We ran GGA-PBEsol on a neutral Pt-site vacancy (V_Pt) (site 1 of 4) in tetragonal Ti2Pt9Zn (space group P4/mmm, #123) (supercell size: 24 atoms, reference: pure elements) and found that its formation enthalpy is 1.87 eV.

When a neutral Mg-on-Zn antisite in MgCd2ZnSe4 (space group P-42m) (32-atom cell, from the pure elements) is calculated with WC (remark: doubtful: it includes the strain energy of another functional's geometry), the formation enthalpy is -1.41 eV.

When a neutral Pt-site vacancy (V_Pt) in monoclinic Ca2PtGe2 (space group C2/m, #12) (supercell size: 30 atoms, reference: pure elements) is calculated with MACE-MPA-0 (machine-learned potential), the formation enthalpy is 2.30 eV.

When a neutral Co-site vacancy (V_Co) in tetragonal Mn2CoSi (space group I4/mmm, #139) (supercell size: 32 atoms, reference: pure elements) is calculated with PET-OMat-S (machine-learned potential), the formation enthalpy is 1.32 eV.